First-principles data

crystal, space group, system, method, mean outward NN displacement Δr around the defect [Å], largest host-atom relaxation distance [Å]
In4PAsSb2, "R3m, no. 160", "Va_As^0, 32 atoms/cell", r²SCAN, -0.260, 0.927
W4GeSi7, Amm2, "neutral Si vacancy (site 3 of 5), 24-atom cell", r²SCAN, -0.027, 0.141
Ti2InC MAX phase, -, "Va_C^0, 32 atoms/cell", GGA-PBE, 0.081, 0.083
KZnLaH6, "P3m1, no. 156", "Va_La^0, 54 atoms/cell", GGA-PBEsol, 0.268, 0.320
MgZn4O5, R3m, "neutral Zn vacancy (site 2 of 4), 30-atom cell", GGA-PBEsol, 0.222, 0.247
W4SeTe7, "P3m1, no. 156", "Va_Te^0 (site 6 of 7), 36 atoms/cell", rVV10, -0.255, 0.290
GaAlO3, R32, "neutral Al vacancy, 40-atom cell", r²SCAN, 0.176, 0.251
Sc6InN7, "R-3m, no. 166", "Va_N^0 (site 3 of 4), 42 atoms/cell", GGA-PBEsol, 0.099, 0.102
Sn3GeO8, Immm, "neutral Ge-on-Sn antisite (site 2 of 2), 24-atom cell", r²SCAN, -0.096, 0.124
YScInN3, P3m1, "neutral Y vacancy, 24-atom cell", GGA-PBEsol, 0.136, 0.163
TiNb2Mo2N5, P3m1, "neutral Nb vacancy (site 2 of 2), 40-atom cell", GGA-PBE, 0.068, 0.089
Th2CeO6, "Immm, no. 71", "Va_Ce^0, 36 atoms/cell", GGA-PBEsol, 0.165, 0.183
InGa3N4, "P3m1, no. 156", "Va_N^0 (site 2 of 4), 32 atoms/cell", r²SCAN, -0.043, 0.159
Pd3P2S8, "P-3m1, no. 164", "Va_P^0, 26 atoms/cell", PBE+D3(BJ), -0.461, 1.553
monoclinic Y2O3, C2/m, "neutral Y vacancy (site 2 of 3), 30-atom cell", GGA-PBE, 0.196, 0.388
W2MoSi6, "C222, no. 21", "Va_Mo^0, 36 atoms/cell", GGA-PBEsol, -0.074, 0.118